Calculated properties

1. NH2 on α-cristobalite SiO2(101) with 2.4 trimethylsiloxy and 2.4 OH groups per nm², coverage 0.61 per nm², intact: r²SCAN+rVV10 (remark: one of several forms of this termination; at best metastable, as a reacted form is lower in r2SCAN+rVV10) minimum H-bond length, surface O-H···N (H···acceptor distance) 1.70 Å, largest Δd(N-H) on adsorption -0.004 Å